According to r²SCAN, AgCdGaTe3 [C2221, #20] has a high-frequency dielectric constant ε∞ (r2SCAN) of 9.05.

At the r²SCAN level, InGa3N4 [Cm] shows a high-frequency dielectric constant ε∞ (r2SCAN) of 6.02.

According to r²SCAN, CuGaOSe [P21/c] has a high-frequency dielectric constant ε∞ (r2SCAN) of 6.62.

At the r²SCAN level, ordered Hg0.25Zn0.75Te [Pmn21, #31] shows a high-frequency dielectric constant ε∞ (r2SCAN) of 8.61.

At the r²SCAN level, SrYF5 [C2/c, #15] shows a high-frequency dielectric constant ε∞ (r2SCAN) of 2.37.

According to r²SCAN, wurtzite-stannite Cu2MgSiSe4 has a high-frequency dielectric constant ε∞ (r2SCAN) of 7.04.

According to r²SCAN, HfZrSeS5 [Pm, #6] has a high-frequency dielectric constant ε∞ (r2SCAN) of 6.93.

According to r²SCAN, germanium diselenide [Fdd2, #43] has a high-frequency dielectric constant ε∞ (r2SCAN) of 6.15.